Calculated properties

- InGaZnO4 (amorphous), O atom (neighbours Ga at 1.95 Å (which has 4 O), Zn at 2.11 Å (4 O), Zn at 2.17 Å (5 O), In at 2.20 Å (5 O); 2.24 Å from the defect) at an O vacancy (charge +2; the missing O was bonded to 1 In, 1 Ga and 2 Zn; nearest metals Zn at 1.9 Å, Ga at 2.4 Å, Zn at 2.5 Å, In at 2.6 Å and Ga at 3.4 Å), 1 eV broadening, energy scale calibrated to ZnO's measured peak: LAK with a full core hole on r2SCAN geometries (remark: such values missed their lab check; a learned potential made the glass; includes a lasting rearrangement of the glass) O K-edge absorption threshold (taken at a cross-section of 0.25 Mb) 532.20 eV, O K-edge XAS centroid (528–548 eV) 538.05 eV, photon energy of the 1st of 2 absorption maxima at the oxygen K edge 533.8 eV, energy position of oxygen K-edge XANES peak 2 of 2 540.5 eV